DFT results

When ordered W0.5Mo0.5Te2 in Cm is calculated with r2SCAN+rVV10, the layer thickness between outermost nuclei is 4.12 Å, the layer spacing in the crystal is 7.18 Å and the shortest contact between layers is 4.05 Å.
When Ge2O3 in R-3 is calculated with r2SCAN+rVV10, the layer thickness between outermost nuclei is 4.09 Å, the layer strain when freed is 0.0 %, the layer spacing in the crystal is 6.52 Å and the shortest contact between layers is 3.71 Å.
We ran r2SCAN+rVV10 on Cu2C4N2H3SCl in P-1 and found that its layer thickness between outermost nuclei is 10.31 Å, its layer spacing in the crystal is 10.10 Å and its shortest contact between layers is 2.42 Å.
When LaN2Sr2 in R-3m is calculated with r2SCAN+rVV10, the layer thickness between outermost nuclei is 5.79 Å, the layer strain when freed is 0.0 %, the layer spacing in the crystal is 10.02 Å and the shortest contact between layers is 4.77 Å.
We ran r2SCAN+rVV10 on ZnTe in R-3m and found that its layer thickness between outermost nuclei is 3.73 Å, its layer strain when freed is -0.2 %, its layer spacing in the crystal is 7.05 Å and its shortest contact between layers is 4.14 Å.
When In2S3TeZn in P2/m is calculated with r2SCAN+rVV10, the layer thickness between outermost nuclei is 10.24 Å, the layer spacing in the crystal is 12.94 Å and the shortest contact between layers is 3.95 Å.
When AsSSi in P-1 is calculated with r2SCAN+rVV10, the layer thickness between outermost nuclei is 2.78 Å, the layer spacing in the crystal is 5.43 Å and the shortest contact between layers is 3.58 Å.
We ran r2SCAN+rVV10 on niobium oxide dichloride in C2 and found that its layer thickness between outermost nuclei is 3.90 Å, its layer spacing in the crystal is 6.21 Å and its shortest contact between layers is 3.50 Å.
We ran r2SCAN+rVV10 on CuMnNiTe3 in P21/m and found that its layer thickness between outermost nuclei is 3.83 Å, its layer spacing in the crystal is 6.72 Å and its shortest contact between layers is 3.82 Å.
We ran r2SCAN+rVV10 on BiLiOS in Pca21 and found that its layer thickness between outermost nuclei is 5.63 Å, its layer spacing in the crystal is 9.32 Å and its shortest contact between layers is 3.48 Å.
We ran r2SCAN+rVV10 on Ca4Rh in Cmce and found that its layer thickness between outermost nuclei is 4.31 Å, its layer spacing in the crystal is 6.80 Å and its shortest contact between layers is 4.00 Å.
When Hf2La2O5Te2 in I4/mmm is calculated with r2SCAN+rVV10, the layer thickness between outermost nuclei is 10.83 Å, the layer strain when freed is -0.4 %, the layer spacing in the crystal is 13.39 Å and the shortest contact between layers is 3.95 Å.
We ran r2SCAN+rVV10 on Br2Ca2CuO2 in I4/mmm and found that its layer thickness between outermost nuclei is 5.96 Å, its layer strain when freed is -0.3 %, its layer spacing in the crystal is 8.60 Å and its shortest contact between layers is 3.83 Å.
When Nb2TaTe6 in C2/m is calculated with r2SCAN+rVV10, the layer thickness between outermost nuclei is 3.81 Å, the layer strain when freed is 0.0 %, the layer spacing in the crystal is 6.88 Å and the shortest contact between layers is 3.84 Å.
When Ba2CuRh in R3m is calculated with r2SCAN+rVV10, the layer thickness between outermost nuclei is 3.96 Å, the layer strain when freed is 0.8 %, the layer spacing in the crystal is 8.35 Å and the shortest contact between layers is 4.98 Å.
When TaSe3 in Pmmn is calculated with r2SCAN+rVV10, the layer thickness between outermost nuclei is 3.99 Å, the layer spacing in the crystal is 6.64 Å and the shortest contact between layers is 3.65 Å.